Simulation summary

Task: estimate the r2SCAN meta-GGA result for Sr2BiIrO6(0001) (R-3) (terminated by a half-occupied layer of Bi, with Sr beneath).
Answer: direction-averaged surface stress (tensile positive) 2.8 N/m

Q: What does r2SCAN+U give for a random alloy of Ni0.25Mg1.75GeO4 (Fd-3m)?
A: The enthalpy of formation is -2.52 eV per atom.

Q: What does r2SCAN meta-GGA give for ordered BeSn0.5Ge0.5P2(101) (I-4) (Be-terminated, with P beneath, from the bulk band edges)?
A: The conduction band minimum below the vacuum level is 4.09 eV.

Q: What does r2SCAN meta-GGA give for a random solid solution of Co21GaCrB6 (Fm-3m)?
A: The volume is 9.7 Å3/atom.

Q: What does r2SCAN+U give for Sr2CrMoO6(111) (C2/m) (terminated by 2 O, with O beneath)?
A: The direction-averaged surface stress (tensile positive) is 0.1 N/m.

Task: estimate the r2SCAN with HSE06 band edges result for an Al_Si center in SiO2 (Cc) (4a site at (0, 0.13, 0)) (remark: further charges may be stable).
Answer: unpaired electron count at charge 0 1 and unpaired electron count at charge -1 0.00

Q: What does r2SCAN meta-GGA give for Be on Si's site next to O on C's site in 4H-SiC (P63mc)?
A: The Eb (Be_Si^2- + O_C^2+ -> (Be_Si–O_C)^0, > 0 is attractive) is 3.46 eV.

Q: What does r2SCAN meta-GGA give for Sr3ZnTa2O9 (P-3m1)?
A: The distance to the convex hull is 0.0 meV/atom, the cohesion energy is 6.32 eV per atom, the crystallographic density Dx is 7.13 g cm⁻³ and the SOC-corrected formation energy is -3.095 eV per atom.

Task: estimate the r2SCAN+rVV10 with HSE06 band edges result for PdSeO3 (C2/m).
Answer: p-type limit of EF − EV -0.21 eV and n-type doping limit (E_CBM − EF) -0.06 eV

Task: estimate the HSE06 hybrid DFT result for Ag2TeO3 (C2/m).
Answer: calculated monolayer energy gap 3.21 eV

Q: What does r2SCAN+rVV10 give for MnPS3(11-2) (C2/m) (terminated by S (out of PS), with S, Mn, P (out of PS) and S beneath, from the bulk band edges)?
A: The conduction band minimum below the vacuum level is 3.99 eV.

Task: estimate the r2SCAN meta-GGA result for the (010) facet of jeppeite (K2Ti6O13) (C2/m) (K2Ti6O13-terminated, with K2Ti6O13 beneath, from the bulk band edges).
Answer: IP 6.46 eV

Q: What does HSE06 hybrid DFT give for a V_Li center in Cs2LiScCl6 (R-3m) (remark: further charges may be stable)?
A: The (0/-) charge transition level above the VBM is 0.63 eV and the (0/-) charge transition level below the CBM is 4.78 eV.

Task: estimate the r2SCAN meta-GGA result for ordered In0.5Ga1.5O3(010) (P-1) (O-terminated, with InGaO3 beneath).
Answer: surface energy per unit area 0.60 J m-2

Task: estimate the r2SCAN with HSE06 band edges result for a V_Zn center in Zn3GaAlSe6 (R3) (in the growth limit that most favours this defect).
Answer: formation energy with the Fermi level at midgap 0.81 eV

Task: estimate the r2SCAN+rVV10 result for the (010) surface of orthorhombic SiAs2 (Pbam) (ending in As over 2 As, from the bulk band edges).
Answer: IP 5.14 eV